{"formula": "clean Ru(0001)", "case": "reaction HBpin → B(pin)* + H* (HBpin = pinacolborane), 1.01 nm² slab cell, gas phase at 10 Pa", "xc": "transition-state theory on optB88-vdW//r2SCAN+rVV10", "remark": "r2SCAN+rVV10 missed its lab check on sticking probabilities; a higher saddle may lie on the way; assumes that the H is carried off", "log10 of the net rate per site in s⁻¹ at 150 °C, for this reaction in the absence of competing ones": 4.4, "log10 of the net rate per site in s⁻¹ at 250 °C, for this reaction in the absence of competing ones": 4.3, "log10 of the net rate per site in s⁻¹ at 350 °C, for this reaction in the absence of competing ones": 4.3, "log10 of the net rate per site in s⁻¹ at 450 °C, for this reaction in the absence of competing ones": 4.2}
{"formula": "bare W(110)", "case": "reaction HfCp(NMe2)3 → C11H22HfN3* + H* (by C-H scission; HfCp(NMe2)3 = (cyclopentadienyl)tris(dimethylamido)hafnium) at a full inhibitor layer of trimethoxy(phenyl)silane (bound by SiPh(OMe)3 → SiC9H13O3* + ½ H2; 1.3 per nm²), 1.48 nm² cell, gas at 10 Pa", "xc": "transition-state theory on rev-vdW-DF2//r2SCAN+rVV10", "remark": "not checked against measurements; with estimated vibrations", "Arrhenius activation energy referenced to the adsorbed state at 250 °C [eV]": 0.72, "log10[k(250 °C)/s⁻¹] for the adsorbed precursor state reacting": 1.2, "log10 of the reaction probability per surface collision at 250 °C": -9.0}
{"formula": "amorphous HfO₂ with 6.7 OH per 100 Å² of surface", "case": "reaction O-H* + MoO2Cl2 → O-MoO2Cl* + HCl at a full inhibitor layer of butylphosphonic acid (bound by BuPO3H2 + OH* → PC4H10O3* + H2O; 3.3 per nm²), 1.19 nm² of surface per supercell", "xc": "rev-vdW-DF2//r2SCAN+rVV10", "remark": "not checked against measurements; one patch of a glass that a learned potential made", "ETS − E(separated reactants) [eV]": 0.36, "activation barrier relative to the adsorbed state [eV]": 0.87, "ΔETS, inhibited minus uninhibited surface, each at its best site [eV]": 1.16, "ΔE_rxn (separated reactants → adsorbed products) [eV]": 0.21, "overall reaction energy, separated reactants to separated products [eV]": 0.21}
{"formula": "dried a-SiO₂ substrate with strained Si exposed at the surface and free OH at 1.4 groups/nm²", "case": "reaction [C6H6N]* + Ru(tmm)(CO)3 → [C6H6N]Ru(tmm)(CO)2* + CO (Ru(tmm)(CO)3 = tricarbonyl(trimethylenemethane)ruthenium) at a full inhibitor layer of aniline (bound by aniline → C6H6N* + H*; 1.4 per nm²), less one molecule per cell,, 1.45 nm² slab cell, gas phase at 10 Pa", "xc": "transition-state theory on HSE06-D3(BJ)//r2SCAN+rVV10", "remark": "not checked against measurements; an unconfirmed saddle; one patch of a glass that a learned potential made; the slab has a lower form; with estimated vibrations", "log10[k(250 °C)/s⁻¹] for the adsorbed precursor state reacting": -7.5}
{"formula": "Si-terminated bare CoSi₂(111) surface (outermost trilayer Si-Co-Si)", "case": "surface Si atom (bonded to 3 Co and 3 Si, and to Al of the adsorbate; 0.1 Å below the adsorbate-free surface's top heavy atom) beside intact adsorbed AlMe3, coverage 0.91 × 10¹⁴ cm⁻²", "xc": "r2SCAN on r2SCAN+rVV10 geometries", "remark": "at best metastable, as a reacted form is lower", "net Bader charge of the silicon atom in the ground state [e]": 0.09, "final-state Bader charge of Si, including the core-hole charge [e]": -0.78}
{"formula": "interstitial O in amorphous In-Ga-Zn oxide (In:Ga:Zn = 4:1:1)", "case": "at a site where it rests at charge 0 as a peroxide ion, with O bonded to In at 2.15 Å, In at 2.37 Å, and O bonded to In at 2.15 Å, In at 2.28 Å, In at 2.38 Å, Fermi level at the conduction band minimum, against ½O2", "xc": "r2SCAN", "remark": "a learned potential made the glass; not checked against measurements, and a related check on crystals missed; a single hole may be bound too weakly; one site in one model", "defect formation energy E^f[X^q] for q = -1 [eV]": 0.54}
{"formula": "solid Mg2(iPr-amd)4", "case": "molecular solid, C2/c, 2 f.u. per primitive cell", "xc": "rev-vdW-DF2", "average Mg-N bond distance [angstrom]": 2.106, "mean bridged Mg-Mg distance [Å]": 3.096, "intermolecular d_min(H···H) [angstrom]": 2.10, "closest intermolecular C···H contact [angstrom]": 2.79, "intermolecular d_min(C···C) [angstrom]": 3.66}
{"formula": "polar orthorhombic (Pca21) ZrO2 with Ti on 12.5% of the cation sites", "case": "stress-free, one quasi-random Zr28Ti4O64 cell, uniform polarization reversal with the polar and spacer layers swapping roles", "xc": "PBEsol", "remark": "not checked against measurements; another path to the same state is lower", "ferroelectric switching barrier [meV per formula unit]": 62.5}
{"formula": "Si(111) surface with each topmost Si atom bonded to one H atom", "case": "etch step (*Si)GeHCl2 → *SiH + GeCl2(g) (GeCl2 leaving), simulation box with 1.15 nm² in-plane area", "xc": "HSE06-D3(BJ)//r2SCAN+rVV10 with a CCSD(T) cluster correction", "remark": "not checked against measurements", "reaction energy (to the adsorbed products, before desorption) [eV]": 0.62}
{"formula": "surface step Ru(OH)(ads) → Ru(ads) + OH(ads) on RuAl(100) with Al termination", "xc": "optB88-vdW//rev-vdW-DF2", "remark": "this method puts whole depositions too far uphill", "reaction energy with each species adsorbed separately [eV]": -0.53}
{"formula": "gas-phase reaction AlHCl2 → AlHCl + Cl", "xc": "RPBE//PBE0-D3(BJ)", "remark": "not checked against measurements", "ΔH_rxn at 298 K [kJ/mol]": 454.0}
{"formula": "Si₂H₆/θ-TaN(0001) with a full monolayer of NH on the next-layer N positions", "case": "molecular adsorbate, areal density 1.12 nm⁻²", "xc": "r2SCAN+rVV10", "remark": "an idealized termination", "adsorption-induced deformation energy of the surface [eV]": 0.00, "adsorbate distortion energy [eV]": 0.05, "interaction energy (E_int) of the distorted fragments, adsorbate and surface [eV]": -0.37, "nonlocal vdW term of the adsorption energy [eV]": -0.27}